First-principles data

compound, space group, method, D(E) averaged from about 0.4 eV below to about 0.4 eV above EF [states/eV per atom]
Mg3PtGa3Ge2, P-62m, GAM, 0.297